InGaAlP3 (space group P3m1); GFN1-xTB (tight binding); arithmetic mean of the Voigt and Reuss shear moduli 32.38 GPa; polycrystalline Young's modulus (Hill) 84.35 GPa; elastic stiffness coefficient c11 117.3 GPa; elastic stiffness coefficient c12 50.69 GPa; elastic stiffness coefficient c13 42.22 GPa; elastic stiffness coefficient c33 136.8 GPa